Simulation summary

At the rVV10 level, scheelite-type BaMoO4 in I4_1/a shows an elastic modulus C33 of 88.7 GPa, an elastic modulus C44 of 29.2 GPa and an elastic modulus C66 of 36.2 GPa.